Simulation summary

Within PBEsol, the hcp Ru(0001) / Sc-terminated CrB-type ScSi(010) junction (listed from the bottom up, matched at 9:4 surface cells, strained by up to 2.1%, close-packed rows parallel) (remark: the same calculation in r2SCAN missed its lab check; an idealized interface; a lower structure may exist) is found to have a work of adhesion (between the lower Ru and the upper ScSi) of 3.31 J/m².

the fcc Rh(111) / Al-terminated θ-CuAl2(110) junction (listed from the bottom up, matched at 3:1 surface cells, strained by up to 2.6%, close-packed rows parallel) was studied in RPBE (remark: the same calculation in r2SCAN missed its lab check; an idealized interface), where its work of adhesion (between the lower Rh and the upper CuAl2) equals 3.09 J/m².

Within r2SCAN, the bcc Mo(110) / 2 atomic planes of hcp Ti(0001) / bcc Mo(110) junction (listed from the bottom up, matched at 15:14:15 surface cells, strained by up to 0.9%, close-packed rows parallel) (remark: this method missed its lab check; an idealized interface; a layer is distorted or partly rebuilt) is found to have a work of adhesion (between the Ti and the upper Mo) of 4.85 J/m².

Within RPBE, the CsCl-type RuAl(110) / 4 atomic planes of Mo2N (fcc metal with ordered N in half of its octahedral holes)(001) / CsCl-type RuAl(110) junction (listed from the bottom up, matched at 7:5:7 surface cells, strained by up to 1.2%, each crystal's close-packed rows turned from the last one's by 9° then 9°) (remark: the same calculation in r2SCAN missed its lab check; an idealized interface) is found to have a work of adhesion (between the Mo2N and the upper RuAl) of 2.58 J/m².

Within PBEsol, the fcc Ir(111) / 15 atomic planes of Ta-terminated rock-salt TaN(111) / fcc Ir(111) junction (listed from the bottom up, matched at 4:3:4 surface cells, strained by up to 0.7%, each crystal's close-packed rows turned from the last one's by 30° then 30°, the two leads aligned) (remark: the same calculation in r2SCAN missed its lab check; an idealized interface; a lower structure may exist) is found to have a work of adhesion (between the TaN and the upper Ir) of 6.32 J/m².

Within r2SCAN, the B20 CoSi(001) / 4 atomic planes of bcc Ta(110) / B20 CoSi(001) junction (listed from the bottom up, matched at 5:12:5 surface cells, strained by up to 3.2%, each crystal's close-packed rows turned from the last one's by 8° then 8°) (remark: this method missed its lab check; an idealized interface) is found to have a work of adhesion (between the Ta and the upper CoSi) of 3.93 J/m².

the fcc Cu(111) / D019 Al3Y(0001) junction (bottom-to-top order, 19:3 surface-cell match, maximum strain 0.5%, 7° twist between close-packed rows of successive crystals) was studied in PBEsol (remark: the same calculation in r2SCAN missed its lab check; an idealized interface), where its work of adhesion (between the lower Cu and the upper Al3Y) equals 2.74 J/m².

the fcc Cu(111) / one sheet of graphene / hcp Ru(0001) junction (stacking order bottom→top, 16:16:13 surface-cell matching, strains up to 1.8%, each layer's close-packed direction rotated by 0°, then 14°, relative to the one beneath, sheet aligned by its zigzag rows) was studied in r2SCAN+rVV10 (remark: the same calculation in r2SCAN missed its lab check; an idealized interface), where its work of adhesion (between the lower Cu and the graphene) equals 0.69 J/m² and its work of adhesion (between the graphene and the upper Ru) equals 1.07 J/m².

the bcc Mo(110) / 9 atomic planes of O-terminated monoclinic MoO2(010) / bcc W(110) junction (bottom layer first, near-coincidence cell with 12, 3 and 12 surface unit cells, strain no more than 3.8%, twist angles between neighbouring crystals' close-packed directions θ_1 = 12°, θ_2 = 12°) was studied in PBEsol (remark: the same calculation in r2SCAN missed its lab check; an idealized interface; a layer is distorted or partly rebuilt; a lower structure may exist), where its work of adhesion (between the lower Mo and the MoO2) equals 3.37 J/m² and its work of adhesion (between the MoO2 and the upper W) equals 3.43 J/m².

the fcc Cu(111) / 7 atomic planes of Ta-terminated rock-salt TaN(111) / 3 atomic planes of bcc Ta(110) / fcc Cu(111) junction (listed from the bottom up, matched at 19:13:14:19 surface cells, strained by up to 3.9%, each crystal's close-packed rows turned from the last one's by 10° then 16° then 7°, the two leads aligned) was studied in RPBE (remark: the same calculation in r2SCAN missed its lab check; an idealized interface), where its work of adhesion (between the lower Cu and the TaN) equals 3.27 J/m², its work of adhesion (between the TaN and the Ta) equals 4.38 J/m² and its work of adhesion (between the Ta and the upper Cu) equals 2.74 J/m².

the CsCl-type IrAl(110) / Ti-terminated rock-salt TiN(111) (7 atomic planes) / CsCl-type IrAl(110) junction (bottom layer first, near-coincidence cell with 6, 10 and 6 surface unit cells, strain no more than 1.3%, twist angles between neighbouring crystals' close-packed directions θ_1 = 19°, θ_2 = 19°) was studied in r2SCAN (remark: this method missed its lab check; an idealized interface), where its work of adhesion (between the TiN and the upper IrAl) equals 4.17 J/m².

Within RPBE, the CsCl-type NiAl(110) / Si-terminated fluorite NiSi2(111) junction (bottom-to-top order, 12:11 surface-cell match, maximum strain 1.8%, 6° twist between close-packed rows of successive crystals) (remark: the same calculation in r2SCAN missed its lab check; an idealized interface) is found to have a work of adhesion (between the lower NiAl and the upper NiSi2) of 1.61 J/m².

the bcc Mo(001) / Ni-terminated CsCl-type NiAl(001) junction (bottom-to-top order, 4:5 surface-cell match, maximum strain 0.8%, 27° twist between close-packed rows of successive crystals) was studied in r2SCAN (remark: this method missed its lab check; an idealized interface; it has moments that may be an artifact), where its work of adhesion (between the lower Mo and the upper NiAl) equals 4.08 J/m².

Within r2SCAN, the D022 Al3Nb(112) / 7 atomic planes of N-terminated rock-salt TiN(111) / D022 Al3Nb(112) junction (bottom-to-top order, 3:10:3 commensurate interface supercell (surface cells per layer), max. strain 3.1%, layer-to-layer twist of close-packed rows 28°, then 28°, top and bottom electrodes aligned) (remark: this method missed its lab check; an idealized interface; a lower structure may exist) is found to have a work of adhesion (between the TiN and the upper Al3Nb) of 3.11 J/m².

Within RPBE, the bcc Mo(110) / P63/mmc Al3Ir(11-20) junction (lowest layer listed first, 9 and 1 surface cells matched, strain within 2.8%, close-packed rows parallel) (remark: the same calculation in r2SCAN missed its lab check; an idealized interface) is found to have a work of adhesion (between the lower Mo and the upper Al3Ir) of 3.53 J/m².

Within r2SCAN, the bcc Mo(110) / Si-terminated fluorite NiSi2(111) junction (listed from the bottom up, matched at 15:8 surface cells, strained by up to 1.7%, each crystal's close-packed rows turned from the last one's by 5°) (remark: this method missed its lab check; an idealized interface) is found to have a work of adhesion (between the lower Mo and the upper NiSi2) of 3.22 J/m².

Within r2SCAN, the bcc Mo(110) / Si-terminated fluorite CoSi2(111) junction (listed from the bottom up, matched at 12:7 surface cells, strained by up to 1.7%, each crystal's close-packed rows turned from the last one's by 24°) (remark: this method missed its lab check; an idealized interface) is found to have a work of adhesion (between the lower Mo and the upper CoSi2) of 3.73 J/m².

Within r2SCAN, the bcc Mo(110) / 4 atomic planes of rock-salt TiC(001) / bcc Mo(110) junction (listed from the bottom up, matched at 7:5:7 surface cells, strained by up to 2%, each crystal's close-packed rows turned from the last one's by 9° then 9°) (remark: this method missed its lab check; an idealized interface) is found to have a work of adhesion (between the TiC and the upper Mo) of 3.55 J/m².

the bcc W(110) / fcc Al(111) junction (listed from the bottom up, matched at 14:15 surface cells, strained by up to 1.6%, each crystal's close-packed rows turned from the last one's by 11°) was studied in r2SCAN (remark: this method missed its lab check; an idealized interface), where its work of adhesion (between the lower W and the upper Al) equals 4.05 J/m².

Within PBEsol, the contact between (111)-oriented fcc Al and (010)-oriented MnP-type NiSi (bottom-to-top order, 4:1 surface-cell match, maximum strain 2.2%, 14° twist between close-packed rows of successive crystals) (remark: the same calculation in r2SCAN missed its lab check; an idealized interface) is found to have a work of adhesion (between the lower Al and the upper NiSi) of 2.75 J/m².

the bcc W(110) / 4 atomic planes of hcp Ti(0001) / fcc Cu(111) junction (bottom layer first, near-coincidence cell with 10, 9 and 12 surface unit cells, strain no more than 2.2%, twist angles between neighbouring crystals' close-packed directions θ_1 = 0°, θ_2 = 29°) was studied in r2SCAN (remark: this method missed its lab check; an idealized interface), where its work of adhesion (between the lower W and the Ti) equals 5.02 J/m² and its work of adhesion (between the Ti and the upper Cu) equals 3.30 J/m².

Within r2SCAN, the contact between (111)-oriented fcc Rh and (110)-oriented Os₂Al₃-type Ru₂Al₃ (bottom-to-top order, 15:3 surface-cell match, maximum strain 1.5%, 25° twist between close-packed rows of successive crystals) (remark: this method missed its lab check; an idealized interface; it has moments that may be an artifact) is found to have a work of adhesion (between the lower Rh and the upper Ru2Al3) of 3.98 J/m².

the coincidence interface of Ru(0001) with O-terminated α-quartz SiO2(0001) (near-coincidence 13:4 cell, rotated through 13.9°, SiO₂ layer under -0.9% and -0.9% in-plane strain) was studied in RPBE (remark: the same calculation in r2SCAN missed its lab check; an idealized interface; the bare oxygen-rich face may have a lower form), where its work of adhesion equals 3.34 J/m².

Within r2SCAN, the coincidence interface of Cu(111) with two sheets of 2H-MoS2 (near-coincidence 19:12 cell, rotated through 6.6°, MoS₂ layer under -0.2% and -0.2% in-plane strain) (remark: this method missed its lab check; an idealized interface) is found to have a work of adhesion of 0.55 J/m².

Within r2SCAN, the coincidence interface of Ru(0001) with N-terminated TiN(111) (near-coincidence 16:13 cell, rotated through 13.9°, TiN layer under 0.3% and 0.3% in-plane strain) (remark: this method missed its lab check; an idealized interface) is found to have a work of adhesion of 2.63 J/m².

the coincidence interface of RuAl(110) with Ta-terminated WC-type TaN(0001) (near-coincidence 6:10 cell, rotated through 24.7°, TaN layer under 1.6% and -0.5% in-plane strain) was studied in PBEsol (remark: the same calculation in r2SCAN missed its lab check; an idealized interface), where its work of adhesion equals 5.19 J/m².

the coincidence interface of Al3Sc(111) with N-terminated WC-type TaN(0001) (near-coincidence 1:4 cell, rotated through 0°, TaN layer under -1.6% and -1.6% in-plane strain) was studied in r2SCAN+rVV10 (remark: the same calculation in r2SCAN missed its lab check; an idealized interface; its electronic or magnetic state is unsure; the parted face is only metastable), where its work of adhesion equals 6.11 J/m².